DFT results

Crystal & Space group & System & Functional & Surface energy γ [J/m²] & experiment \\
\hline
Ba2Nb6O15(TeO3)2 & C2/m, No. 12 & (001) facet, a half-occupied layer of O termination above Ba & r2SCAN & 0.8 & - \\
CsCl-type LaCd & Pm-3m & (111) surface, ending in half a plane of Cd over La & r2SCAN & 0.9 & - \\
sapphire (Al2O3) & - & (01-12) facet, O termination above Al & r2SCAN & 1.9 & Al2O3 (R-3c): mean surface energy 1 J/m² (from equilibrium with liquid nickel, sessile drop) \\
Co-Ga compound Co5Ga6 & Immm, No. 71 & (101) facet, a half-occupied layer of Co termination above 2 Ga & r2SCAN & 1.7 & - \\
NiSb3 & Im-3 & (100) surface, ending in half a plane of Sb over Sb and Ni & r2SCAN & 0.6 & - \\
Sn2SiS4 & P21/c, No. 14 & (010) facet, S termination above S and S & r²SCAN+rVV10 & 0.2 & - \\
Ba3Co(CN)3 & P63/m, No. 176 & (10-10) facet, N termination above Ba & r2SCAN & 0.5 & - \\
Sc3O & P63/mcm & (11-21) surface, ending in half a plane of O over Sc & r2SCAN & 1.3 & - \\
NaNd2IrO6 & P21/c & (11-3) surface, ending in O over 2 O & r2SCAN & 1.1 & - \\
B-type Er2SiO5 & - & (10-1) facet, O termination above O and Er & r2SCAN & 1.2 & - \\
Ba3Sb2O6 & P-1, No. 2 & (011) facet, Sb termination above Ba & r2SCAN & 0.3 & - \\
Ho2Al3Si2 & C2/m & (001) surface, ending in half a plane of Al over Al and Ho & r2SCAN & 1.2 & - \\